Calculated properties

1. CsMnP4O12 (space group P21): r2SCAN+U electron band mass 31.00 m_e